Simulation summary

Within PET-OMat-S (machine-learned potential), ordered Mg$_{0.25}$Zn$_{0.75}$O (Amm2) is found to have an atomic volume of 12.3 Å3/atom.
ordered ScTa$_{0.5}$Nb$_{0.5}$Se$_3$ (R3) was studied in PBE, where its atomic volume equals 22.6 Å3/atom.
Within GLLB-SC, a sheet of BiSb3Se6 (remark: doubtful) is found to have a direction-averaged hole mass m$_h$ (harmonic mean) of 1.056 m0.
HfPtS$_4$ (P2/m) (+1% biaxial strain in the (100) plane) was studied in PBE+D3(BJ), where its largest S–ligand distance in the first coordination shell equals 2.549 Å and its (100) out-of-plane strain equals -0.885 %.
In the lab, SiC (phase not stated) shows a Young's modulus of 450 GPa (approximate). In the lab, SiC (α (mainly 6H), P63mc) shows a shear modulus of 195 GPa (ceramic, hot-pressed, Al-based sintering aid, ultrasonic wave speeds). Within SevenNet-l3i5 (machine-learned potential), 21R-SiC is found to have a G$_H$ of 124.9 GPa, a polycrystalline Young's modulus (Hill) of 311.5 GPa, an elastic modulus C$_{11}$ of 386.2 GPa, an elastic modulus C$_{12}$ of 142.0 GPa, an elastic modulus C$_{13}$ of 86.30 GPa and an elastic modulus C$_{33}$ of 442.1 GPa.
Within rev-vdW-DF2, WO$_2$F$_2$ (Pmc2$_1$) (-1% biaxial strain in the (100) plane) (remark: doubtful) is found to have a direction-averaged hole mass m$_h$ (harmonic mean) of 1.710 m0.
K2TaCl6 (Fm-3m) (+3% uniaxial strain along [110]) was studied in PET-MAD-S 1.6 (machine-learned potential), where its energy relative to the unstrained structure equals 1.499 meV per atom and its axial stress under uniaxial loading (tensile positive) equals 0.540 GPa.
Within PBE+D3(BJ), P-Cu$_2$WS$_4$ (+1.5% biaxial strain in the (001) plane) is found to have a static ε$_r$ of 6.6.
When Cu2O (Pn-3m) is measured, the band gap is 2.0 eV (bulk). Cu2O (Pn-3m) was studied in PBEsol, where its computed E$_g$ (direct) equals 0.598 eV.
Within PBE+U, RbK2MnF5 (P4/mbm, #127) is found to have a lattice constant a of 7.274 Å and a c lattice constant of 6.552 Å.
An atomically thin sheet of NbWS$_4$ (on the lattice of NbWSe4) was studied in PBEsol, where its work function Φ equals 6.05 eV.
In experiments on unstrained HfO2 (phase not stated), the electronic permittivity is 4 (refractive index squared). t-HfO$_2$ (-1.2% biaxial strain in the (001) plane) was studied in PBEsol, where its lowest zone-center optical phonon frequency (negative if imaginary) equals 110.2 cm⁻¹ and its average high-frequency dielectric constant equals 5.128.
Within LDA, B1 ScSe is found to have a DOS within ~0.2 eV of E$_F$ of 0.557 states/eV per atom, an average Fermi velocity of 6.994 10⁵ m/s, a G$_H$ of 49.66 GPa, a polycrystalline Young's modulus (Hill) of 127.7 GPa, an elastic modulus C$_{11}$ of 245.5 GPa and an elastic modulus C$_{12}$ of 26.06 GPa.
Within LDA+U, CuAlSi2O6 (C2/c) is found to have a computed E$_g$ (direct) of 3.215 eV.
Measurements on NbC (Fm-3m) find a Debye temperature of 761 K (NaCl type, calorimetric). rock-salt NbC (Fm-3m) was studied in SevenNet-0 (machine-learned potential), where its longitudinal sound speed in the polycrystalline material equals 7.905 km/s, its S-wave velocity of the polycrystalline material equals 4.220 km/s and its θ$_D$^el equals 623.1 K.
Cr$_2$Te$_3$ (R$\bar{3}$) (+1.2% uniaxial strain along [0001]) was studied in LDA, where its average lateral strain equals -0.369 %.
KScHf$_2$O$_6$ (Amm2) was studied in PBE, where its atomic volume equals 13.8 Å3/atom.
Within PBEsol, Pb2ZrNbO6 (P4mm) is found to have an E$_{form}$ of -2.31 eV/atom.
NaTl-type LiCd (Fd$\bar{3}$m) was studied in PET-OMAD-S (machine-learned potential), where its lowest zone-center optical phonon frequency (negative if imaginary) equals 119.8 cm⁻¹.
Within PBEsol, Zr$_4$Al$_2$CN (P$\bar{3}$1m) is found to have an E$_{form}$ of -0.99 eV/atom.
Within PBEsol, WFe (Cmmm) (+1% uniaxial strain along [001]) is found to have a DOS within ~0.4 eV of E$_F$ of 0.813 states/eV per atom, a maximum spin magnetic moment on a single atom of 1.933 Bohr magnetons, an energy relative to the unstrained structure of 1.072 meV per atom and an axial stress under uniaxial loading (tensile positive) of 2.569 GPa.
Within GW (G₀W₀@PBE), ZnSiN2 (R3m) (+1.6% biaxial strain in the (0001) plane) is found to have a computed bandgap of 1.56 eV.
Ga$_2$NP (P3m1) (+2% biaxial strain in the (0001) plane, other dimensions held) was studied in PET-OMAD-S (machine-learned potential), where its energy relative to the unstrained structure equals 9.054 meV per atom and its mean in-plane stress (negative in compression) equals 4.524 GPa.
W$_3$HfS$_8$ (P$\bar{6}$m2) was studied in rev-vdW-DF2, where its DOS within ~0.4 eV of E$_F$ equals 0.106 states/eV per atom.